{"formula": "ordered Ge0.8Si0.2", "sg": "C2/m", "experiment": "Ge0.8Si0.2 (alloy, Fd-3m): band gap = 0.86 eV (single crystal)", "xc": "AM05", "calculated width of the largest electronic gap close to EF [eV]": 0.331, "calculated electronic gap between occupied and empty levels [eV]": 0.331}
{"formula": "SrAu4ZnIn", "sg": "I-4m2", "xc": "DFT (LDA)", "DOS near EF (about ±0.2 eV) [states/eV per atom]": 0.365}
{"formula": "NiPtCoSi3", "sg": "R3m", "case": "neutral silicon-site vacancy (next to 1 Co, 3 Ni, 3 Pt and 3 Si), 24-atom supercell", "xc": "DFT-r2SCAN", "average outward displacement of the defect's nearest neighbors [Å]": 0.002, "maximum atomic displacement in the host lattice [Å]": 0.086}
{"formula": "GaIr2Mn", "sg": "Fm-3m", "case": "copper replacing manganese, 1 out of 8", "xc": "DFT-r2SCAN", "substitution energy [eV]": 1.29}